Sc2HfGe3 (Cmcm), (113) surface by r²SCAN -> E_vac − E_F 4.2 eV
Pd2B (Pnnm) by r²SCAN -> net spin moment 0.0 μB per atom
W₂TeS₃ (P3m1, No. 156) by r²SCAN -> net spin moment 0.0 μB per atom
TmRhSn (P-62m) by r²SCAN (remark: 4f levels left out) -> theoretical energy band gap 0.0 eV
Zn₂Be₄SeS₅ (Cm, No. 8), carriers: electrons by HSE06 with spin-orbit coupling where it matters, over all directions -> electron band mass 0.38 m0
HfNi₄As₂(111) surface (P4₂/mnm, No. 136), no spin by r²SCAN -> surface energy per unit area 1.6 J m-2
CaSc₂O₄(100) surface (Pnma, No. 62) by r²SCAN -> surface energy per unit area 1.3 J m-2
SrCu₂Al₂(110) surface (I4/mmm, No. 139) by r²SCAN -> E_vac − E_F 3.6 eV
BaLa5Te8 (I-4) by r2SCAN+rVV10 -> E_form -1.9 eV/atom
NaNi₉Al₁₀ (P3m1, No. 156), no spin by r²SCAN -> E_form -0.6 eV/atom
Li₄Ca₄Si₂S₅ (P3̄m1, No. 164) by HSE -> theoretical energy band gap 1.4 eV
Pt₂Ga₃ (R3̄m, No. 166) by r2SCAN+rVV10 -> E_form -0.3 eV/atom